With r2SCAN+rVV10, we obtain for a substitutional ruthenium impurity at the tungsten site in hexagonal W-Al compound WAl5 in P6_322 (1 in 6) a density of electronic states g(E) within roughly 0.4 eV on either side of the Fermi level of 0.211 states/eV per atom. Calculations on a neutral iridium vacancy in tetragonal Ir-Rh-Al compound IrRh2Al3 in P4/mmm (24-atom cell) with DFT (r2SCAN) yield a density of electronic states g(E) within roughly 0.4 eV on either side of the Fermi level of 0.285 states/eV per atom. Calculations on Ca substituting for Mg (13-fold site) in Mg2Si in Pnma (1 in 32) with AM05 yield a density of electronic states g(E) within roughly 0.4 eV on either side of the Fermi level of 0.230 states/eV per atom. With DFT (PBEsol), we obtain for a neutral cobalt vacancy (site 1 of 4) in rhombohedral WCo4NiSi9 (tungsten cobalt nickel silicide) in R3m (45-atom cell) a density of electronic states g(E) within roughly 0.4 eV on either side of the Fermi level of 0.338 states/eV per atom. Calculations on Bi substituting for Y (site 2 of 2) in Y3SnTe2 in C2/m (1 in 15) with DFT (LDA) yield a density of electronic states g(E) within roughly 0.4 eV on either side of the Fermi level of 0.354 states/eV per atom. With LAK, we obtain for a substitutional chromium impurity at the tungsten site in orthorhombic HfWSi (hafnium tungsten silicide) in Pnma (1 in 8) a density of electronic states g(E) within roughly 0.4 eV on either side of the Fermi level of 0.370 states/eV per atom. With DFT (r2SCAN), we obtain for a substitutional boron impurity at the silicon site in monoclinic SnGe6Si in Cm (1 in 4) a density of electronic states g(E) within roughly 0.4 eV on either side of the Fermi level of 0.104 states/eV per atom. Calculations on a neutral Ga vacancy (next to 8 Ga and 4 Mg) in MgZnGa6 in P4/mmm (32-atom cell) with LDA+SOC yield a density of electronic states g(E) within roughly 0.4 eV on either side of the Fermi level of 0.380 states/eV per atom.